NbAsS (Immm, #71), +3% uniaxial strain along [001], other dimensions held
functional: PBEsol
near-Fermi-level density of states (DOS, window half-width ≈ 0.2 eV): 0.763 states/eV per atom
ΔE vs. the undeformed cell: 10.09 meV/atom
longitudinal stress in uniaxial tension (+) or compression (−): 6.108 GPa

FeIr₃ (Fmmm, #69)
functional: LDA
near-Fermi-level density of states (DOS, window half-width ≈ 0.4 eV): 1.202 states/eV per atom
spin polarization near the Fermi level: 1.00 %
largest single-site spin moment (m_max): 1.560 μ_B

Hf5Cd (P4/mmm), +1% uniaxial strain along [100]
functional: r2SCAN
c-axis lattice parameter: 13.12 Å
density: 12.59 g cm⁻³
average distance from each atom to its closest neighbor: 3.120 Å
minimum distance from Hf to its nearest neighbors: 3.109 Å
longest Hf bond length in the first coordination shell: 3.192 Å
avg. transverse strain ε_T: -0.313 %

CuAsN2 (I-42d)
functional: GAM
remark: without LO-TO splitting
top zone-centre optical mode: 769 1/cm

Cd₆MgSe₃Te₄ (R3m, #160)
functional: SevenNet-l3i5+D3(BJ) (machine-learned potential)
min. optical phonon freq. at Γ (imag. as negative): 15.08 1/cm

Na2LiSb (Fm-3m)
functional: PET-OMat-S+D3(BJ) (machine-learned potential)
remark: doubtful: the cell and its end members may not have kept one structure
formation energy referenced to the Fm3̄m phases of Li₃Sb and Na₃Sb: 126.1 meV/atom

MnFe₃Au₂C₂ (Pm, #6)
functional: r2SCAN+rVV10
near-Fermi-level density of states (DOS, window half-width ≈ 0.4 eV): 0.551 states/eV per atom
spin polarization near the Fermi level: -57.72 %
largest single-site spin moment (m_max): 2.764 μ_B

MgV₂S₄ (C2/m, #12)
functional: HSE06
remark: doubtful: a missing or small moment may come from starting with too little spin, or none
mean atomic volume: 16 Å^3/atom